Calculated properties

1. cesium indium telluride Cs<sub>5</sub>InTe<sub>4</sub> (I-42m): r²SCAN+rVV10 mean atomic volume 77.1 A^3/atom
2. Bi<sub>4</sub>O<sub>6</sub>S<sub>4</sub> (P-1): r²SCAN+rVV10 mean atomic volume 17.8 A^3/atom